First-principles data

HSEsol run on CoCu7 [P2_1/m, No. 11], (010)-oriented surface, slab thickness = 5.0 Å (remark: doubtful: the result may have an error that comes from the set-up or the analysis) finished: maximum site-projected spin moment = 2.017 μ_B
DFT-PBEsol run on Mn2Fe4Co [R3m] (remark: doubtful) finished: ΔH_f = 0.04 eV per atom
DFT-HSE06 run on PbHfO3 [P21/m], (010) surface, 10.3 Å film finished: average distance from each atom to its closest neighbor = 2.107 Å, slab thickness between the outermost nuclei = 9.265 Å, smallest interatomic separation = 1.950 Å
HISS run on Ag6Cu [R-3m, No. 166], (11-20)-oriented surface, slab thickness = 7.1 Å finished: calculated VBM–CBM gap = 0.00 eV
DFT-r2SCAN run on Al5P2As2Sb [R3m, No. 160], silicon incorporated on the phosphorus sublattice (SiP) (site 1 of 2), substituted fraction x = 1/8 finished: a = 4.015 Å, unit-cell edge length c = 49.87 Å, avg. dopant–NN distance (4 neighbors) = 2.408 Å, lattice volume change on a per-atom basis = 0.404 %
DFT-r2SCAN run on Sr2CuO2ClI [I4mm, No. 107], neutral iodine vacancy defect (VI), supercell of 35 atoms finished: average outward relaxation of the first-neighbor shell around the defect = -0.033 Å, largest displacement of a host atom = 0.200 Å
DFT-HSE06 run on MnP-type WP, bismuth incorporated on the phosphorus sublattice (BiP), substituted fraction x = 1/16 finished: substitution energy E_sub = 4.44 eV
DFT-r2SCAN run on Pb3Hg3SeTe5 [Cm, No. 8] finished: hole effective mass (harmonic mean over directions) = 0.536 mₑ
AM05 run on RbFeMo2O8 [P-3, No. 147], (10-10)-oriented surface, slab thickness = 4.9 Å (remark: not the ground state) finished: IP = 6.03 eV
r2SCAN+D3(BJ) run on Ti3Te2 [I4/mmm] finished: density of states N(E) averaged over approximately E_F ± 0.2 eV = 0.746 states/eV per atom
MACE-MPA-0 (machine-learned potential) run on Mg3Zn5O8 [R3m, No. 160], neutral zinc vacancy defect (VZn) (site 4 of 5), 48-atom cell, chemical potentials of the pure elements finished: energy of formation = 4.67 eV
DFT-HSE06 run on Cd3ZnS3Se [Cm, No. 8], (010)-oriented surface, slab thickness = 6.1 Å finished: conduction band minimum below the vacuum level = 3.61 eV